Simulation summary

Within DFT (r2SCAN), Tc on Hf's site in monoclinic HfO2 (net spin 1 μB at charge -2 and 0 μB at charge -3) (remark: one charge is never the lowest (negative U); a lower electronic state was found; such values missed their lab check) is found to have a relaxation energy (charge -2, from the geometry of charge -3) of 1.26 eV and a relaxation energy (charge -3, from the geometry of charge -2) of 1.21 eV.

Within r2SCAN+rVV10, non-polar orthorhombic (Pbcn) HfO2 with Ce on 12.5% of the cation sites, with the dopants filling adjacent cation planes in turn, normal to the polar phase's a axis (no applied stress or strain, modeled with a Hf28Ce4O64 cell) is found to have a shortest edge of the pseudocubic cell of 4.987 Å, a middle edge of the pseudocubic cell of 5.228 Å and a longest edge of the pseudocubic cell of 5.685 Å.